DFT results

crystal	symmetry	case	theory	average volume per atom [Å³ per atom]
BeAs2	No. 15	at 4 GPa	HSE	17.9